Calculated properties

crystal & symmetry & functional & result \\
\hline
Ta2NbMo2C5 & I4/mmm & PET-OMat-S (machine-learned potential) & C44 129.1 GPa \\
tetragonal Mg$_{5}$SSe$_{4}$ & No. 119 & PET-OMAD-S (machine-learned potential) & C44 19.19 GPa; Hill-averaged Poisson ratio 0.372; polycrystalline P-wave velocity 4.605 km/s; transverse sound velocity v$_{t}$ of the polycrystalline aggregate 2.079 km/s; Θ$_{D}$ (elastic) 237.5 K \\